Simulation summary

1. diamond cubic Si (space group Fd-3m), substitutional erbium (Er_Si), charge -1, Er relaxed off the site: GGA-PBEsol (remark: from a small supercell, whose images affect the defect strongly; rough, as it relaxed to another structure than r2SCAN's; that move may be an artifact of one k-point; rough, as its distortion may be an artifact of one k-point) distance from Er to Si (the 4th nearest Si among the neighbors of Er and of its starting site) 2.88 Å, stretching force constant between Er and Si (the 4th nearest Si among the neighbors of Er and of its starting site) 3.6 eV/Å², distance from Er to Si (the 5th nearest Si among the neighbors of Er and of its starting site) 2.96 Å, stretching force constant between Er and Si (the 5th nearest Si among the neighbors of Er and of its starting site) 2.3 eV/Å²
2. 3C-CSi, Er-for-C substitution, charge +3, Er relaxed off the site, like an interstitial beside a vacancy: GGA-PBEsol (remark: from a small supercell, whose images affect the defect strongly) distance from Er to Si (the 2 nearest Si among the neighbors of Er and of its starting site) 2.45 Å, stretching force constant between Er and Si (the 2 nearest Si among the neighbors of Er and of its starting site) 13.6 eV/Å², distance from Er to C (the 4 nearest C among the neighbors of Er and of its starting site) 2.49 Å, stretching force constant between Er and C (the 4 nearest C among the neighbors of Er and of its starting site) 2.4 eV/Å², distance from Er to Si (the 3rd to 4th nearest Si among the neighbors of Er and of its starting site) 2.78 Å, stretching force constant between Er and Si (the 3rd to 4th nearest Si among the neighbors of Er and of its starting site) 6.0 eV/Å²